* alpha-quartz silica (No. 152), Ga_Si center, 1 out of 9: LDA total magnetization of the cell 1 Bohr magnetons, highest spin magnetic moment among all atomic sites 0.198 Bohr magnetons